First-principles data

C49 zirconium disilicide
functional: revPBE+D3
bulk modulus: 142 GPa

KAg11V4O16 (Pbca, orthorhombic)
functional: PBE0
formation energy: -1.26 eV per atom